Simulation summary

DFT-HSE06 run on Zr₂In₃Tl₅Te₈ (space group P1, #1) (remark: doubtful: it includes the strain energy of another functional's geometry) finished: enthalpy of mixing ΔH_mix from the C2/m end members Tl₄ZrTe₄ and In₄ZrTe₄ = -4.297 meV per atom